* amorphous Al2O3 with 7.2 OH per nm², surface Al atom (bonded to 4 O, and to C of the adsorbate; 1.5 Å below the adsorbate-free surface's top heavy atom) beside intact adsorbed CH2, coverage 0.90 per nm²: PBEsol ΔSCF on r²SCAN+rVV10 geometries (remark: one small patch, and a learned potential made the glass; the surface is metastable, as it has a lower form; at best metastable, as a reacted form is lower; a bond of the surface opens) ΔEB(Al 2p3/2) relative to the substrate line 0.21 eV
* bare RuAl(110) surface, surface Al atom (bonded to 6 Ru and 4 Al, and to Cl of the adsorbate; level with the adsorbate-free surface's top heavy atom) beside reacted AlMeCl2 (split into CH3AlCl (on Ru) and Cl (on Al and Ru)), 1.00 nm⁻² coverage: RPBE ΔSCF on r²SCAN+rVV10 geometries (remark: its lab check passed, but had no case like this; other products may be lower) ΔEB(Al 2p3/2) relative to the substrate line 0.78 eV